First-principles data

## AlB2N3 (Cmc2_1), at a pressure of 8 GPa
r2SCAN results
remark: doubtful
hole mass (harmonic mean over directions): 1.078 m_e

## AgYCs2F6 (Fm-3m)
WC results
hole mass (harmonic mean over directions): 2.268 m_e